Simulation summary

beta-Si3N4 (space group #176), interstitial C atom (C(i)), charge +3, spin 1/2, about Cs symmetry, nucleus: Si with 4 N at 1.70 to 1.87 Å, 2.35 Å from the atom with the most spin, mean of 2 alike
functional: HSE06 hybrid DFT
remark: the isotropic part lacks core polarization
²⁹Si principal hyperfine coupling constant (smallest in magnitude): -27.4 MHz
²⁹Si A-tensor principal component of second-largest magnitude: -28.6 MHz
largest-magnitude principal value of the ²⁹Si hyperfine tensor: -30.4 MHz

an isolated pair of neutral Y and Au atoms, lowest electronic state found, relative to the separate atoms
functional: scalar-relativistic MP2
remark: not checked against measurements
V(r = 0.35 Å): 10416.8 eV
V(r = 0.4 Å): 7177.2 eV
V(r = 1 Å): 250.9 eV
V(r = 1.1 Å): 157.0 eV
V(r = 1.2 Å): 99.41 eV
V(r = 1.3 Å): 63.34 eV

4H-SiC (space group #186), Ir atom occupying a C lattice site (IrC), 4H, C(k) site, q = +1, defect concentration 1×10²⁰ cm⁻³, T = 300 K, RTA, free-carrier scattering neglected
functional: r2SCAN + T-matrix and Boltzmann transport
remark: this method missed its lab check on dopants that give free carriers; the defect's scattering is probably a little low
50% accumulation frequency of the lattice thermal conductivity: 5.8 THz
mean free path below which phonons carry 50% of the heat: 130 nm

a-BN with sp² hybridization, one H2 molecule
functional: transition-state theory on PBE0-D3(BJ) on r2SCAN+rVV10 geometries
remark: not checked against measurements; the glass is a bond-switching model; for the intact gas, which may also react with the glass; uncertain by an order of magnitude or more; a real film may be far more permeable; in some cells the gas reacts beyond the saddle
base-10 logarithm of the dilute-gas permeability P in mol/(m s Pa) at 25 °C, median across 5 cells: -37.1
base-10 logarithm of the dilute-gas permeability P in mol/(m s Pa) at 200 °C, median across 5 cells: -28.4
base-10 logarithm of the dilute-gas permeability P in mol/(m s Pa) at 400 °C, median across 5 cells: -23.9

adsorbed nickel cluster of 6 atoms on clean α-Al2O3(0001), best structure from the search, no reaction with the substrate
functional: r2SCAN+rVV10
remark: this method missed its lab check; the flat form isn't level
energy gain per atom on clustering of isolated adatoms (positive if clustering is favourable): 1.39 eV
ΔE for detaching one adatom to infinite separation on the surface: 1.84 eV
excess energy per atom relative to the bulk metal: 1.42 eV
mean adsorption energy per atom relative to free atoms (positive = exothermic): 3.43 eV
energy to split into supported clusters of 4 and 2 atoms: 2.77 eV
energy to split into supported clusters of 3 and 3 atoms: 3.18 eV

interstitial molecular O2 in amorphous In-Ga-Zn-O with In:Ga:Zn of 2:1:1, at a site beside a void where it rests at charge 0 as a triplet O2 molecule, with O bonded to In at 2.54 Å, In at 2.57 Å, and O bonded to no metal, Fermi level at the conduction band minimum, against O2 gas
functional: r2SCAN meta-GGA
remark: a learned potential made the glass; not checked against measurements, and a related check on crystals missed; without dispersion; one site in one model
E_form, charge state 0: 1.29 eV
E_form, charge state -1: 0.49 eV

monoclinic HfO2 (space group P21/c), C on O's site next to F on O's site, charge 0, spin 1/2, on the O site with 4 Hf at a mean 2.20 Å and the O site with 3 Hf at a mean 2.08 Å, about C1 symmetry, nucleus: Hf with 6 O at 2.06 to 2.25 Å and 1 C at 2.24 Å, 2.24 Å from the atom with the most spin
functional: HSE06 hybrid DFT
remark: this charge is never the stable one; the isotropic part lacks core polarization
A_iso(¹⁷⁷Hf): 60.9 MHz
¹⁷⁷Hf anisotropic hyperfine parameter b (A∥ = a + 2b): 7.49 MHz

gas-phase dissociation Sn(iPr) → Sn + iPr
functional: ωB97M-V//ωB97X-D3(BJ)
remark: not checked against measurements; an atom's spin-orbit lowering may be too small
BDE(0 K): 1.84 eV

AlN, vacancy–H defect pair (V(N)–H(i)), charge 0, Cs symmetry, local vibrational mode: the highest of 3, an asymmetric Al-H-Al stretch
functional: PBEsol at r2SCAN's lattice
remark: rough, as the stretch pulls hard on its neighbours
mode frequency (harmonic): 2109 1/cm

InGaZnO4 (amorphous), O atom (neighbours Ga at 1.87 Å (which has 3 O), In at 2.12 Å (6 O), In at 2.21 Å (6 O); 3.26 Å from the defect) at an O vacancy holding one H (charge 0; as H on metal; the missing O was bonded to 2 Ga and 1 Zn; nearest metals Zn at 1.8 Å, Ga at 1.9 Å, Ga at 1.9 Å, Zn at 3.2 Å and In at 3.3 Å)
functional: r2SCAN meta-GGA
remark: a learned potential made the glass; it may ionize in a larger cell; this form is never the stable one in HSE06
s-channel spin population in the atom's projector augmented-wave sphere: 0.006 electrons
p-orbital spin population in the atom's PAW sphere: 0.029 electrons

AlRu (space group #221), [1-11] step on the (110) surface, vicinal model: unreconstructed (4 3 -1), single-height steps, terrace width = 8.5 Å
functional: r2SCAN+rVV10 on rescaled PBEsol geometries
remark: this method missed its lab check; run without spin, though a magnetic state lies lower
formation energy per step-edge period: 866 meV
formation energy per unit length of step edge: 167.7 meV/Å

an isolated pair of neutral Ar and Xe atoms, lowest electronic state found, relative to the separate atoms
functional: scalar-relativistic r2SCAN
remark: this method missed its lab check on noble gases' repulsion below 80 eV
V(r = 1.2 Å): 95.10 eV
V(r = 1.3 Å): 67.84 eV
V(r = 1.4 Å): 48.95 eV
V(r = 1.5 Å): 36.20 eV
V(r = 1.6 Å): 27.27 eV
V(r = 1.8 Å): 15.65 eV